{"compound": "YAlWO6", "space_group": "P312", "method": "r2SCAN, from the elastic constants", "longitudinal elastic wave velocity of the polycrystalline aggregate [km s⁻¹]": 6.68, "shear-wave speed in the polycrystal [km s⁻¹]": 3.59, "elastic Debye temperature [K]": 518}
{"compound": "Ca3Ni5Ga", "space_group": "P-1", "method": "r2SCAN, from the elastic constants", "longitudinal elastic wave velocity of the polycrystalline aggregate [km s⁻¹]": 5.18, "shear-wave speed in the polycrystal [km s⁻¹]": 2.76, "elastic Debye temperature [K]": 366}
{"compound": "Rb3(OH)3·2H2O", "space_group": "Pm", "method": "r2SCAN+rVV10, from the elastic constants", "longitudinal elastic wave velocity of the polycrystalline aggregate [km s⁻¹]": 3.38, "shear-wave speed in the polycrystal [km s⁻¹]": 1.74, "elastic Debye temperature [K]": 244}
{"compound": "CsCl-type ScCu", "method": "r2SCAN, from the elastic constants", "longitudinal elastic wave velocity of the polycrystalline aggregate [km s⁻¹]": 5.41, "shear-wave speed in the polycrystal [km s⁻¹]": 2.90, "elastic Debye temperature [K]": 374}
{"compound": "AgBiSnSe3", "space_group": "C2/m", "method": "r2SCAN+rVV10, from the elastic constants", "longitudinal elastic wave velocity of the polycrystalline aggregate [km s⁻¹]": 3.36, "shear-wave speed in the polycrystal [km s⁻¹]": 1.59, "elastic Debye temperature [K]": 179}
{"compound": "RbAl2AsO6", "space_group": "P-31m", "method": "r2SCAN+rVV10, from the elastic constants", "longitudinal elastic wave velocity of the polycrystalline aggregate [km s⁻¹]": 5.97, "shear-wave speed in the polycrystal [km s⁻¹]": 3.27, "elastic Debye temperature [K]": 345}
{"compound": "Li4YbAs2", "space_group": "R-3m", "method": "PBEsol, from the elastic constants", "longitudinal elastic wave velocity of the polycrystalline aggregate [km s⁻¹]": 4.36, "shear-wave speed in the polycrystal [km s⁻¹]": 2.78, "elastic Debye temperature [K]": 351}
{"compound": "Cs2KSb", "space_group": "F-43m", "method": "r2SCAN+rVV10, from the elastic constants", "longitudinal elastic wave velocity of the polycrystalline aggregate [km s⁻¹]": 2.46, "shear-wave speed in the polycrystal [km s⁻¹]": 1.37, "elastic Debye temperature [K]": 127}
{"compound": "CsKSr2Cl6", "space_group": "Immm", "method": "r2SCAN+rVV10, from the elastic constants", "longitudinal elastic wave velocity of the polycrystalline aggregate [km s⁻¹]": 3.65, "shear-wave speed in the polycrystal [km s⁻¹]": 1.82, "elastic Debye temperature [K]": 186}
{"compound": "Gd2RuAl3", "space_group": "P6_3/mmc", "method": "PBE, from the elastic constants", "longitudinal elastic wave velocity of the polycrystalline aggregate [km s⁻¹]": 4.93, "shear-wave speed in the polycrystal [km s⁻¹]": 2.87, "elastic Debye temperature [K]": 350}
{"compound": "RbVCl3", "space_group": "P63/mmc", "method": "r2SCAN+rVV10, from the elastic constants", "longitudinal elastic wave velocity of the polycrystalline aggregate [km s⁻¹]": 3.25, "shear-wave speed in the polycrystal [km s⁻¹]": 1.56, "elastic Debye temperature [K]": 166}
{"compound": "FePS", "space_group": "P2_1/c", "method": "r2SCAN, from the elastic constants", "longitudinal elastic wave velocity of the polycrystalline aggregate [km s⁻¹]": 8.56, "shear-wave speed in the polycrystal [km s⁻¹]": 5.45, "elastic Debye temperature [K]": 755}